First-principles data

the (112) tetragonal TaNi3 surface (spin-restricted) was studied in r²SCAN, where its surface energy equals 2.57 J/m2.

the (20-1) Nb5TcNi2B6 surface (space group Cm, #8) (spin-restricted) was studied in r²SCAN, where its surface energy equals 3.37 J/m2.